* cubic molybdenum (Mo) in Im-3m, isolated [111] nanowire with a diameter of 0.6 nm, made, longitudinal transport at 300 K, 5 atoms per period: r²SCAN (remark: not checked against measurements; another spin state competes) ballistic quantum conductance at ΔEF = -0.2 eV 6.15 G₀, ballistic quantum conductance at ΔEF = -0.1 eV 5.85 G₀, ballistic quantum conductance at ΔEF = +0.1 eV 6.00 G₀, ballistic quantum conductance at ΔEF = +0.2 eV 6.01 G₀
* K + Cr system (two neutral atoms in free space), most stable electronic state found, E = 0 for the dissociated atoms: scalar-relativistic PBE0 (remark: not checked against measurements) interatomic potential at 1.8 Å 3.860 eV, interatomic potential at 2 Å 1.977 eV, interatomic potential at 2.2 Å 0.932 eV, interatomic potential at 2.4 Å 0.289 eV, interatomic potential at 2.6 Å -0.117 eV, interatomic potential at 2.8 Å -0.364 eV
* low-density a-InGaZnO4 model with ρ = 4.75 g·cm⁻³, O atom (bonded to 2 In and 2 Zn at 1.97 to 2.23 Å), melt-quench model no. 2, without defects: LAK on r2SCAN geometries (remark: such values missed their lab check; a learned potential made the glass) ¹⁷O NMR quadrupolar coupling parameter C_Q 3.84 MHz
* interstitial Ga in amorphous Al2O3, +2 charge state, Fermi level at the middle of the gap, averaged over supercells using the most stable site in each: PBEsol on r2SCAN geometries (remark: not checked against measurements; a learned potential made the glass) solution energy relative to bulk Ga 1.45 eV, solution energy referenced to the isolated Ga atom -1.61 eV
* Hf_Ru defect 0.7 Å below the Ru(10-10) surface: RPBE on rescaled rev-vdW-DF2 geometries (remark: the same calculation in rev-vdW-DF2 missed its lab check on pure metals) substitution energy of Hf for Ru relative to bulk Hf and bulk Ru -1.46 eV, impurity segregation energy, E(this site) − E(same site type 4.6 Å deep) -0.80 eV
* Zr(NMe2)4 adsorbed on hydroxylated wurtzite ZnO(10-10), with 3.0 terminal OH, 3.0 bridging OH and 3.0 H2O per nm², associative (non-dissociative) adsorption at 0.75 nm⁻²: r2SCAN+rVV10 (remark: not checked against measurements; the gap nearly closes, so it's sensitive to the cell and method; at best metastable, as a reacted form is lower in r2SCAN+rVV10; a bond of the surface opens) E_ads (negative for stable adsorption) -1.49 eV
* cubic carborundum (SiC) in F-43m, As solute atom at an Si lattice site, coherent TB on (111),, rotational twin, defect charge q = +1: r²SCAN Bader charge of As at the site nearest the fault plane 1.36 e, nearest-neighbor distance of As on the site nearest the fault plane 1.929 Å, arsenic Bader net charge away from the fault (bulk-like site) 1.38 e, shortest interatomic distance to As at a site far from the fault 1.928 Å
* non-crystalline In-Zn oxide of metal composition In:Zn = 1:3, O atom (bonded to 2 In and 2 Zn; 2.45 Å from the defect) at an O vacancy holding one H (charge -1; as H on metal; the missing O was bonded to 1 In and 3 Zn; nearest metals In at 1.4 Å, Zn at 1.8 Å, Zn at 2.1 Å, Zn at 2.7 Å and Zn at 3.3 Å): r²SCAN (remark: such values missed their lab check; a learned potential made the glass; it may ionize in a larger cell; metals trap two of the electrons, and in HSE06 such forms are almost never as stable as charge +1; the sign means little, as η is near 1) ¹⁷O NMR quadrupolar coupling parameter C_Q 1.58 MHz, quadrupole asymmetry parameter η 1
* P42/nmc tetragonal ZrO2 containing 12.5% lanthanum and 12.5% tantalum on the metal sites, zero stress, one Zr24La4Ta4O64 special quasirandom structure (SQS): HSE06 (remark: not checked against measurements; the tetragonal cell is distorted, and is tetragonal only on average) pseudocubic lattice parameter, shortest axis 5.151 Å, length of the middle pseudocubic axis 5.170 Å, length of the longest pseudocubic cell edge 5.294 Å
* monoclinic HfO2 in P21/c, Cu on Hf's site, charge 0, spin 1/2, about C1 symmetry: DD-PBE0 on HSE06 geometries (remark: a lower, rearranged state exists) N↑ − N↓ summed over all Cu atoms 0.00 electrons, N↑ − N↓ summed over all Hf atoms -0.03 electrons, N↑ − N↓ summed over all O atoms 1.03 electrons
* amorphous Al2O3 with 7.2×10¹⁴ OH/cm², reaction O-H* + MoCl5 → O-MoCl4* + HCl at a full inhibitor layer of methanesulfonic acid (bound by MeSO3H + OH* → CH3SO3* + H2O; 3.6 per nm²), less one molecule per cell,, surface cell area 1.11 nm²: rev-vdW-DF2//r2SCAN+rVV10 (remark: not checked against measurements; one patch of a glass that a learned potential made; the slab has a lower form) apparent activation energy relative to the separated reactants -0.15 eV, activation barrier relative to the adsorbed state 0.76 eV, inhibitor-induced shift in transition-state energy (inhibited minus uninhibited surface, each at its best site) 0.87 eV, ΔE_rxn (separated reactants → separated products) -0.49 eV
* HfO2 on In3GaZn2O8 (both amorphous), Zn atom (bonded to 4 O at 1.90 to 2.07 Å; 6.1 Å into the amorphous In3GaZn2O8 from the interface) in a stack: r2SCAN ΔSCF on HSE06 geometries (remark: atoms' shifts narrowly missed their lab check; one small model of the interface) EB − ⟨EB⟩ for Zn 2p (average taken inside the amorphous In3GaZn2O8) 0.10 eV
* pristine RuAl (110) facet, C atom (in C8H12Pt; bonded to 3 H and C) of reacted Pt(MeCp)Me3 (split into C8H12Pt (on Al and Ru), CH3 (on Al and Ru) and H (on Ru)), adsorbed at a surface density of 1.00 × 10¹⁴ per cm²: r2SCAN ΔSCF on r2SCAN+rVV10 geometries (remark: its lab check passed, but had no case like this; other products may be lower) C 1s binding energy (referenced to the Fermi level, calibrated to one measured line) 284.55 eV
* Ti(NMe2)4 adsorbed on Si(100)-(2×1), with one OH and one H on each dimer, and every OH on the same side of the row, associative (non-dissociative) adsorption at 0.85 nm⁻²: ωB97M-V//r2SCAN+rVV10 (remark: not checked against measurements) E_ads (negative for stable adsorption) -0.94 eV
* orthorhombic intermetallic La2Ni2In in Pbam, r²SCAN meta-GGA geometry, axes labelled b, a, c from longest to shortest: PBEsol + Boltzmann transport with a constant mean free path (remark: not checked against measurements) transverse orbital magnetoresistance ratio averaged over three axes for field times mean free path of 100 T nm 4.2 %, transverse orbital magnetoresistance ratio averaged over three axes for field times mean free path of 1000 T nm 76 %, longitudinal orbital magnetoresistance Δρ/ρ at Bℓ = 100 T nm, averaged over three axes 1.6 %, longitudinal orbital magnetoresistance Δρ/ρ at Bℓ = 1000 T nm, averaged over three axes 26 %
* N vacancy with added F near the interface of pseudomorphic Al0.25Ga0.75N on GaN(0001), distance from interface 1 1.6 Å, within GaN, (0001) Ga-face in contact with Al0.25Ga0.75N: TASK (remark: one site in one model; a metastable level in HSE06; the same calculation in HSE06 missed its lab check) Fermi level position above the GaN VBM where the stable charge state changes between +2 and +1 2.73 eV, Fermi level position above the GaN VBM where the stable charge state changes between +1 and 0 2.14 eV